Computed values

[r2SCAN+U shifted to the HSE06 gap] rhombohedral NaAgMn2Cl6 (space group R3): absorption threshold for vertical transitions at α = 1 μm⁻¹ = 5.19 eV, calculated E_onset − Eg = 0.43 eV, absorption threshold for vertical transitions at α = 10 μm⁻¹ = 5.49 eV, 589 nm absorption coefficient due to k-conserving transitions = 0.00 per μm, ideal solar cell efficiency for a 0.5 μm thick absorber with direct absorption only = 0.0 %
[r2SCAN shifted to the HSE06 gap] Ca10AlTi8TaSi10O50 (space group P-1): absorption threshold for vertical transitions at α = 1 μm⁻¹ = 4.80 eV, calculated E_onset − Eg = 0.26 eV, absorption threshold for vertical transitions at α = 10 μm⁻¹ = 5.00 eV, 589 nm absorption coefficient due to k-conserving transitions = 0.00 per μm, ideal solar cell efficiency for a 0.5 μm thick absorber with direct absorption only = 0.0 %
[r2SCAN+rVV10 shifted to the HSE06 gap] Sr2HgI4 (space group R-3m): absorption threshold for vertical transitions at α = 1 μm⁻¹ = 4.25 eV, calculated E_onset − Eg = 0.18 eV, absorption threshold for vertical transitions at α = 10 μm⁻¹ = 4.61 eV, 589 nm absorption coefficient due to k-conserving transitions = 0.00 per μm, ideal solar cell efficiency for a 0.5 μm thick absorber with direct absorption only = 0.0 %
[r2SCAN+U+rVV10 shifted to the HSE06 gap] FeWCl5 (space group C2/c): absorption threshold for vertical transitions at α = 1 μm⁻¹ = 3.02 eV, calculated E_onset − Eg = 0.08 eV, absorption threshold for vertical transitions at α = 10 μm⁻¹ = 4.71 eV, 589 nm absorption coefficient due to k-conserving transitions = 0.00 per μm, ideal solar cell efficiency for a 0.5 μm thick absorber with direct absorption only = 3.9 %
[r2SCAN+rVV10 shifted to the HSE06 gap] monoclinic NH4SbF6 (space group C2/c): absorption threshold for vertical transitions at α = 1 μm⁻¹ = 7.98 eV, calculated E_onset − Eg = 0.30 eV, absorption threshold for vertical transitions at α = 10 μm⁻¹ = 8.34 eV, 589 nm absorption coefficient due to k-conserving transitions = 0.00 per μm, ideal solar cell efficiency for a 0.5 μm thick absorber with direct absorption only = 0.0 %
[r2SCAN shifted to the HSE06 gap] monoclinic Li4PdHfO6 (space group C2): absorption threshold for vertical transitions at α = 1 μm⁻¹ = 3.79 eV, calculated E_onset − Eg = 0.24 eV, absorption threshold for vertical transitions at α = 10 μm⁻¹ = 3.95 eV, 589 nm absorption coefficient due to k-conserving transitions = 0.00 per μm, ideal solar cell efficiency for a 0.5 μm thick absorber with direct absorption only = 0.3 %
[r2SCAN+U shifted to the HSE06 gap] orthorhombic VP4O12 (space group Pbcn): absorption threshold for vertical transitions at α = 1 μm⁻¹ = 3.10 eV, calculated E_onset − Eg = 0.16 eV, absorption threshold for vertical transitions at α = 10 μm⁻¹ = 4.05 eV, 589 nm absorption coefficient due to k-conserving transitions = 0.00 per μm, ideal solar cell efficiency for a 0.5 μm thick absorber with direct absorption only = 2.1 %
[r2SCAN shifted to the HSE06 gap] monoclinic AgZnPO4 (silver zinc phosphate) (space group P21): absorption threshold for vertical transitions at α = 1 μm⁻¹ = 4.50 eV, calculated E_onset − Eg = 0.61 eV, absorption threshold for vertical transitions at α = 10 μm⁻¹ = 6.26 eV, 589 nm absorption coefficient due to k-conserving transitions = 0.00 per μm, ideal solar cell efficiency for a 0.5 μm thick absorber with direct absorption only = 0.0 %
[r2SCAN shifted to the HSE06 gap] K(HF)(H2PO4) (space group P21/c): absorption threshold for vertical transitions at α = 1 μm⁻¹ = 8.52 eV, calculated E_onset − Eg = 0.81 eV, absorption threshold for vertical transitions at α = 10 μm⁻¹ = 9.53 eV, 589 nm absorption coefficient due to k-conserving transitions = 0.00 per μm, ideal solar cell efficiency for a 0.5 μm thick absorber with direct absorption only = 0.0 %
[r2SCAN+U+rVV10 shifted to the HSE06 gap] trigonal LiTl3Mn2Cl8 (space group P-3m1): absorption threshold for vertical transitions at α = 1 μm⁻¹ = 4.91 eV, calculated E_onset − Eg = 0.08 eV, absorption threshold for vertical transitions at α = 10 μm⁻¹ = 5.35 eV, 589 nm absorption coefficient due to k-conserving transitions = 0.00 per μm, ideal solar cell efficiency for a 0.5 μm thick absorber with direct absorption only = 0.0 %
[r2SCAN shifted to the HSE06 gap] monoclinic Rb3PdF6 (space group P21/c): absorption threshold for vertical transitions at α = 1 μm⁻¹ = 3.10 eV, calculated E_onset − Eg = 0.11 eV, absorption threshold for vertical transitions at α = 10 μm⁻¹ = 3.51 eV, 589 nm absorption coefficient due to k-conserving transitions = 0.00 per μm, ideal solar cell efficiency for a 0.5 μm thick absorber with direct absorption only = 1.1 %
[r2SCAN+rVV10 shifted to the HSE06 gap] monoclinic C12H20O4 (space group P21): absorption threshold for vertical transitions at α = 1 μm⁻¹ = 7.04 eV, calculated E_onset − Eg = 0.46 eV, absorption threshold for vertical transitions at α = 10 μm⁻¹ = 8.22 eV, 589 nm absorption coefficient due to k-conserving transitions = 0.00 per μm, ideal solar cell efficiency for a 0.5 μm thick absorber with direct absorption only = 0.0 %
[r2SCAN+rVV10 shifted to the HSE06 gap] orthorhombic TmLuS2Br2 (space group Pmm2) (remark: 4f levels left out): absorption threshold for vertical transitions at α = 1 μm⁻¹ = 4.45 eV, calculated E_onset − Eg = 0.65 eV, absorption threshold for vertical transitions at α = 10 μm⁻¹ = 4.51 eV, 589 nm absorption coefficient due to k-conserving transitions = 0.00 per μm, ideal solar cell efficiency for a 0.5 μm thick absorber with direct absorption only = 0.0 %
[r2SCAN+U shifted to the HSE06 gap] trigonal Ra3CoTa2O9 (space group P-3m1): absorption threshold for vertical transitions at α = 1 μm⁻¹ = 4.48 eV, calculated E_onset − Eg = 0.46 eV, absorption threshold for vertical transitions at α = 10 μm⁻¹ = 5.30 eV, 589 nm absorption coefficient due to k-conserving transitions = 0.00 per μm, ideal solar cell efficiency for a 0.5 μm thick absorber with direct absorption only = 0.0 %
[r2SCAN+rVV10 shifted to the HSE06 gap] C13H20O5 (space group P21): absorption threshold for vertical transitions at α = 1 μm⁻¹ = 6.42 eV, calculated E_onset − Eg = 0.03 eV, absorption threshold for vertical transitions at α = 10 μm⁻¹ = 7.40 eV, 589 nm absorption coefficient due to k-conserving transitions = 0.00 per μm, ideal solar cell efficiency for a 0.5 μm thick absorber with direct absorption only = 0.0 %
[r2SCAN shifted to the HSE06 gap] orthorhombic MgInGaO4 (space group Imma): absorption threshold for vertical transitions at α = 1 μm⁻¹ = 3.99 eV, calculated E_onset − Eg = 0.31 eV, absorption threshold for vertical transitions at α = 10 μm⁻¹ = 4.83 eV, 589 nm absorption coefficient due to k-conserving transitions = 0.00 per μm, ideal solar cell efficiency for a 0.5 μm thick absorber with direct absorption only = 0.0 %